Calculated properties

Task: estimate the a collision-limit estimate on r2SCAN-D4//PBE0-D3(BJ) result for the gas-phase reaction InMe2(OPh) → InMe2 + OPh (remark: not checked against measurements).
Answer: common logarithm of an upper bound on the high-pressure-limit rate constant in s⁻¹ at 200 °C -10.2, common logarithm of an upper bound on the high-pressure-limit rate constant in s⁻¹ at 300 °C -5.0 and common logarithm of an upper bound on the high-pressure-limit rate constant in s⁻¹ at 400 °C -1.4

Task: estimate the a collision-limit estimate on CCSD(T)//PBE0-D3(BJ) result for the gas-phase reaction SiF3(SMe) → SiF3 + SMe (remark: not checked against measurements).
Answer: common logarithm of an upper bound on the high-pressure-limit rate constant in s⁻¹ at 200 °C -24.3, common logarithm of an upper bound on the high-pressure-limit rate constant in s⁻¹ at 300 °C -16.8 and common logarithm of an upper bound on the high-pressure-limit rate constant in s⁻¹ at 400 °C -11.6

Q: What does a collision-limit estimate on ωB97M(2)//PBE0-D3(BJ) give for the gas-phase reaction TaMe5 → TaMe4 + Me (remark: not checked against measurements)?
A: The common logarithm of an upper bound on the high-pressure-limit rate constant in s⁻¹ at 200 °C is -7.2, the common logarithm of an upper bound on the high-pressure-limit rate constant in s⁻¹ at 300 °C is -2.6 and the common logarithm of an upper bound on the high-pressure-limit rate constant in s⁻¹ at 400 °C is 0.6.

Q: What does a collision-limit estimate on ωB97M(2)//PBE0-D3(BJ) give for the gas-phase reaction SeHMe → SeMe + H (remark: not checked against measurements)?
A: The common logarithm of an upper bound on the high-pressure-limit rate constant in s⁻¹ at 200 °C is -18.9, the common logarithm of an upper bound on the high-pressure-limit rate constant in s⁻¹ at 300 °C is -12.8 and the common logarithm of an upper bound on the high-pressure-limit rate constant in s⁻¹ at 400 °C is -8.5.

Task: estimate the a collision-limit estimate on r2SCAN-D4//PBE0-D3(BJ) result for the gas-phase reaction Rh(MeCp)(cod) → Rh(MeCp) + cod (cod: 1,5-cyclooctadiene) (remark: not checked against measurements).
Answer: common logarithm of an upper bound on the high-pressure-limit rate constant in s⁻¹ at 200 °C -21.1, common logarithm of an upper bound on the high-pressure-limit rate constant in s⁻¹ at 300 °C -13.7 and common logarithm of an upper bound on the high-pressure-limit rate constant in s⁻¹ at 400 °C -8.5

Task: estimate the a collision-limit estimate on CCSD(T)//PBE0-D3(BJ) result for the gas-phase reaction PbCl2 → PbCl + Cl (remark: not checked against measurements; spin-orbit coupling is treated only roughly).
Answer: common logarithm of an upper bound on the high-pressure-limit rate constant in s⁻¹ at 200 °C -19.5, common logarithm of an upper bound on the high-pressure-limit rate constant in s⁻¹ at 300 °C -13.3 and common logarithm of an upper bound on the high-pressure-limit rate constant in s⁻¹ at 400 °C -9.0

Q: What does a collision-limit estimate on r2SCAN-D4//PBE0-D3(BJ) give for the gas-phase reaction GaMe2(Me-amd) → GaMe(Me-amd) + Me (Me-amd: N,N'-dimethylacetamidinato) (remark: not checked against measurements)?
A: The common logarithm of an upper bound on the high-pressure-limit rate constant in s⁻¹ at 200 °C is -14.4, the common logarithm of an upper bound on the high-pressure-limit rate constant in s⁻¹ at 300 °C is -8.6 and the common logarithm of an upper bound on the high-pressure-limit rate constant in s⁻¹ at 400 °C is -4.6.

Q: What does a collision-limit estimate on ωB97M(2)//PBE0-D3(BJ) give for the gas-phase reaction SrF2 → SrF + F (remark: not checked against measurements)?
A: The common logarithm of an upper bound on the high-pressure-limit rate constant in s⁻¹ at 200 °C is -45.7, the common logarithm of an upper bound on the high-pressure-limit rate constant in s⁻¹ at 300 °C is -35.0 and the common logarithm of an upper bound on the high-pressure-limit rate constant in s⁻¹ at 400 °C is -27.4.

Q: What does a collision-limit estimate on r2SCAN-D4//PBE0-D3(BJ) give for the gas-phase reaction GaF3(NMe3) → GaF3 + NMe3 (remark: not checked against measurements)?
A: The common logarithm of an upper bound on the high-pressure-limit rate constant in s⁻¹ at 200 °C is -1.8, the common logarithm of an upper bound on the high-pressure-limit rate constant in s⁻¹ at 300 °C is 1.7 and the common logarithm of an upper bound on the high-pressure-limit rate constant in s⁻¹ at 400 °C is 4.2.

Task: estimate the a collision-limit estimate on ωB97M-V//PBE0-D3(BJ) result for the gas-phase reaction [Sn(OH)2]2 → 2 Sn(OH)2 (remark: not checked against measurements).
Answer: common logarithm of an upper bound on the high-pressure-limit rate constant in s⁻¹ at 200 °C 1.2, common logarithm of an upper bound on the high-pressure-limit rate constant in s⁻¹ at 300 °C 4.2 and common logarithm of an upper bound on the high-pressure-limit rate constant in s⁻¹ at 400 °C 6.3

Q: What does a collision-limit estimate on r2SCAN-D4//PBE0-D3(BJ) give for the gas-phase reaction YCl3(NH3) → YCl3 + NH3 (remark: not checked against measurements)?
A: The common logarithm of an upper bound on the high-pressure-limit rate constant in s⁻¹ at 200 °C is 1.3, the common logarithm of an upper bound on the high-pressure-limit rate constant in s⁻¹ at 300 °C is 4.1 and the common logarithm of an upper bound on the high-pressure-limit rate constant in s⁻¹ at 400 °C is 6.0.

Q: What does a collision-limit estimate on ωB97M(2)//PBE0-D3(BJ) give for the gas-phase reaction CoCp(CO)(NCMe) → CoCp(CO) + MeCN (NCMe: acetonitrile) (remark: not checked against measurements; far from the other functionals; a ground state's spin is unsure)?
A: The common logarithm of an upper bound on the high-pressure-limit rate constant in s⁻¹ at 200 °C is -2.3, the common logarithm of an upper bound on the high-pressure-limit rate constant in s⁻¹ at 300 °C is 1.2 and the common logarithm of an upper bound on the high-pressure-limit rate constant in s⁻¹ at 400 °C is 3.7.

Q: What does a collision-limit estimate on CCSD(T)//PBE0-D3(BJ) give for the gas-phase reaction SbCl2(OtBu) → SbCl2 + OtBu (remark: not checked against measurements)?
A: The common logarithm of an upper bound on the high-pressure-limit rate constant in s⁻¹ at 200 °C is -14.8, the common logarithm of an upper bound on the high-pressure-limit rate constant in s⁻¹ at 300 °C is -8.8 and the common logarithm of an upper bound on the high-pressure-limit rate constant in s⁻¹ at 400 °C is -4.6.

Q: What does a collision-limit estimate on PBE0-D3(BJ) give for the gas-phase reaction Al(triaz)3 → Al(triaz)2 + triaz (triaz: 1,3-diisopropyltriazenido) (remark: not checked against measurements)?
A: The common logarithm of an upper bound on the high-pressure-limit rate constant in s⁻¹ at 200 °C is -23.7, the common logarithm of an upper bound on the high-pressure-limit rate constant in s⁻¹ at 300 °C is -15.5 and the common logarithm of an upper bound on the high-pressure-limit rate constant in s⁻¹ at 400 °C is -9.7.

Task: estimate the a collision-limit estimate on ωB97M(2)//PBE0-D3(BJ) result for the gas-phase reaction Hf(NMe2)(OiPr)3 → Hf(OiPr)3 + NMe2 (remark: not checked against measurements).
Answer: common logarithm of an upper bound on the high-pressure-limit rate constant in s⁻¹ at 200 °C -21.5, common logarithm of an upper bound on the high-pressure-limit rate constant in s⁻¹ at 300 °C -14.2 and common logarithm of an upper bound on the high-pressure-limit rate constant in s⁻¹ at 400 °C -9.0

Q: What does a collision-limit estimate on ωB97M-V//PBE0-D3(BJ) give for the gas-phase reaction Pt(CO)3(NH3) → Pt(CO)2(NH3) + CO (remark: not checked against measurements; at the collision or kT/h limit)?
A: The common logarithm of an upper bound on the high-pressure-limit rate constant in s⁻¹ at 400 °C is 13.1.